Simulation summary

DFT-HSE06 run on In₄N₃Sb (Pmm2) finished: calculated band gap Eg = 0.00 eV